Simulation summary

- C(100) (Fd-3m) covered by BaTiO3(100) (P4mm): r2SCAN+rVV10 shortest distance across 1.42 Å
- CaO(100) (Fm-3m) covered by Ba3SnO(100) (Pm-3m): r2SCAN+rVV10 shortest distance across 2.77 Å, interface dipole 0.696 eV
- CdTe(110) (F-43m) covered by PtCoO2(01-12) (R-3m): r2SCAN+rVV10 shortest distance across 2.45 Å, interface dipole 0.487 eV
- BAs(110) (F-43m) covered by Cu3Sn(100) (Pmmn): r2SCAN+rVV10 shortest distance across 2.14 Å, interface dipole -0.298 eV
- Na2S(110) (Fm-3m) covered by HfSiS(001) (P4/nmm): r2SCAN+rVV10 shortest distance across 2.88 Å, interface dipole 0.535 eV
- Pm-3m TiIr3(100) on Pm-3m BaZrO3(100): r2SCAN+rVV10 shortest distance across 2.07 Å, interface dipole 2.52 eV
- P63/mmc PtSb(10-11) on C2/c Y2SiO5(10-1): r2SCAN+rVV10 shortest distance across 2.16 Å, interface dipole 0.294 eV
- P6/mmm LaCu2(10-11) on Pm-3m BaSnO3(100): r2SCAN+rVV10 shortest distance across 2.40 Å, interface dipole -0.665 eV
- Si3Ge(210) (P-4m2) [diamond structure (310)] covered by NbAs2(20-1) (C2/m): r2SCAN+rVV10 shortest distance across 2.31 Å, interface dipole 0.469 eV
- LiF(100) (Fm-3m) covered by Nb(110) (Im-3m): r2SCAN+rVV10 shortest distance across 2.48 Å, interface dipole 2.30 eV
- Li3Sb(111) (Fm-3m) covered by VB2(10-11) (P6/mmm): r2SCAN+rVV10 shortest distance across 2.14 Å, interface dipole 2.08 eV
- AlN(10-10) (P6_3mc) covered by HoRh(110) (Pm-3m): r2SCAN+rVV10 shortest distance across 2.30 Å, interface dipole -0.0337 eV
- ScN(100) (Fm-3m) covered by Au(100) (Fm-3m): r2SCAN+rVV10 shortest distance across 2.33 Å, interface dipole 1.60 eV
- Pm-3m FeNi3(100) on Fm-3m CaO(100): r2SCAN+rVV10 shortest distance across 2.16 Å, interface dipole 3.39 eV
- MgSiN2(010) (Pna2_1) covered by ZrB12(100) (Fm-3m), coincidence cell 2: r2SCAN+rVV10 shortest distance across 1.47 Å, interface dipole 1.32 eV
- R3m Ga3PO7(11-20) on Cmcm CaPtO3(001): r2SCAN+rVV10 shortest distance across 1.78 Å
- MgO2H2(0001) (P-3m1) covered by Al(111) (Fm-3m): r2SCAN+rVV10 shortest distance across 2.63 Å, interface dipole 0.492 eV
- SnF4(001) (I4/mmm) covered by PtCoO2(0001) (R-3m): r2SCAN+rVV10 shortest distance across 2.02 Å, interface dipole -2.14 eV
- BaSnO3(110) (Pm-3m) covered by TaSb2(001) (C2/m): r2SCAN+rVV10 shortest distance across 1.84 Å, interface dipole -0.700 eV
- Si3Ge(112) (P-4m2) [diamond structure (110)] covered by LuPd(110) (Pm-3m): r2SCAN+rVV10 shortest distance across 2.54 Å, interface dipole -1.38 eV
- LaAlO3(110) (Pm-3m) covered by Mo(110) (Im-3m): r2SCAN+rVV10 shortest distance across 2.15 Å, interface dipole 1.26 eV
- BaSiF6(10-10) (R-3m) covered by Cu(100) (Fm-3m): r2SCAN+rVV10 shortest distance across 2.17 Å, interface dipole 0.507 eV
- P63/mmc Co(0001) on Pnma BiF3(100): r2SCAN+rVV10 shortest distance across 2.04 Å, interface dipole 0.545 eV
- SiO2(001) (P4_12_12) covered by GaP(100) (F-43m): r2SCAN+rVV10 shortest distance across 1.82 Å, interface dipole -1.89 eV